{"compound": "orthorhombic NiGe", "space_group": "Pnma, No. 62", "system": "under uniaxial strain of +3% in the [010] direction, other dimensions fixed", "method": "GGA-PBEsol", "ρ(300 K) [micro-ohm cm]": 11.3, "expt.": "NiGe (Pnma): resistivity 16 μΩ cm (film, germanide formed on Ge at 300-500 C)"}